We ran r²SCAN+SOC on tetragonal SnCd2SiP4 (I-4) (remark: doubtful: it includes the strain energy of another functional's geometry) and found that its formation energy is -0.2 eV per atom.
When orthorhombic ZnLaSi (Pmmm) is calculated with r²SCAN+D3(BJ), the density of states within about 0.2 eV of the Fermi level is 0.589 states/eV per atom.
When monoclinic Ag4SiGeSeS5 (Cm) is calculated with DFT (LDA) (remark: doubtful: it includes the strain energy of another functional's geometry), the energy of mixing from Ag4SiGeSe6 and Ag4SiGeS6 in the Cm structure is -6.200 meV/atom.
When tetragonal CdSr2O3 (I4/mmm) is calculated with HSE06+BSE, the refractive index at 589 nm with excitons is 2.262.
We ran DFT-r2SCAN on triclinic In2Tl2BrCl5 (P1) and found that its volume is 33 Å³ per atom.
We ran DFT-r2SCAN on trigonal Ga2Al2SrBaO8 (P-3) (ε_biax = +1% in the (0001) plane) and found that its energy relative to the unstrained cell is 2.040 meV/atom and its mean in-plane stress, positive in tension is 2.299 GPa.
We ran PET-MAD-S 1.6 (machine-learned potential) on LiN3 (I4/mcm) and found that its volume is 11 Å³ per atom.
When cubic W2Ta (Fd-3m) is calculated with AM05, the density of states within about 0.2 eV of the Fermi level is 0.910 states/eV per atom.
When monoclinic Bi2Sr2O2Te3 (C2/m) is calculated with DFT-HSE06, the bulk modulus is 30 GPa.
When hexagonal Mg3BN3 (P6_3/mmc) (ε_biax = +1.5% in the (0001) plane) is calculated with rVV10, the lowest optical phonon at the zone centre (negative if imaginary) is 51.41 cm⁻¹.
We ran r²SCAN+rVV10 on trigonal PbSiTe3 (P-31m) and found that its formation energy is -0.2 eV per atom.
When vacancy-ordered double perovskite Cs2TeCl6 is calculated with DFT-r2SCAN, the formation energy is -1.5 eV per atom.
We ran DFT-PBEsol on tetragonal Ni2CaAs2 (I4/mmm) and found that its resistivity from phonons at 300 K (in the basal plane) is 30.32 μΩ cm, its resistivity from phonons at 300 K (along c) is 14.72 μΩ cm, its electron-phonon coupling constant λ is 0.445 and its electrons' mean free path at 300 K is 5.902 nm.
When triclinic Sc2Cl2I3Br (P1) is calculated with rVV10 (remark: doubtful), the mean electron effective mass is 1.46 electron masses.
We ran DFT-r2SCAN on cubic CuNi7 (Fm-3m) (in the Pd7Cu lattice) (remark: doubtful) and found that its density of states within about 0.2 eV of the Fermi level is 1.468 states/eV per atom.
When trigonal Sn2HfS3Se3 (P3m1) is calculated with TM (remark: doubtful: it includes the strain energy of another functional's geometry), the formation energy is -0.8 eV per atom.